[DFT (r2SCAN)] Pt2MgAgO6 (Cmmm): Neel temperature = 29 K, mean field temperature = 35 K, Curie Weiss temperature = 16 K, magnon bandwidth = 36 meV, fastest magnon speed = 7.8 km/s, slowest magnon speed = 2.7 km/s
[r²SCAN+rVV10] CaOsBr6 (C2/m): Neel temperature = 4.2 K, mean field temperature = 6.7 K, Curie Weiss temperature = -6.5 K, magnon bandwidth = 2.1 meV, fastest magnon speed = 1.4 km/s, slowest magnon speed = 0.54 km/s
[r²SCAN+U] WCrInO6 (P-31c): Neel temperature = 9.5 K, mean field temperature = 13 K, Curie Weiss temperature = 8.3 K, magnon bandwidth = 3.1 meV, fastest magnon speed = 0.48 km/s, slowest magnon speed = 0.28 km/s
[r²SCAN+U] Li2GeVO5 (P4/nmm): Neel temperature = 1.4 K, mean field temperature = 2.3 K, Curie Weiss temperature = -0.53 K, magnon bandwidth = 1.6 meV, fastest magnon speed = 1.1 km/s; vs measured: Néel temperature = 2.1 K
[r²SCAN+U] NbMnF6 (P-1): Neel temperature = 29 K, mean field temperature = 45 K, Curie Weiss temperature = -19 K, magnon bandwidth = 23 meV, fastest magnon speed = 1.4 km/s, slowest magnon speed = 0.61 km/s
[r²SCAN+U] Na3GaCr2O6 (C2/m): Neel temperature = 10 K, mean field temperature = 34 K, Curie Weiss temperature = -56 K, magnon bandwidth = 5.1 meV, fastest magnon speed = 2.4 km/s
[r²SCAN+rVV10] OsBr2Cl2 (Cmmm): Neel temperature = 37 K, mean field temperature = 50 K, Curie Weiss temperature = -95 K, magnon bandwidth = 19 meV, fastest magnon speed = 12 km/s
[DFT (r2SCAN)] V9Te8 (P1): Neel temperature = 512 K, mean field temperature = 1510 K, fastest magnon speed = 50 km/s, slowest magnon speed = 33 km/s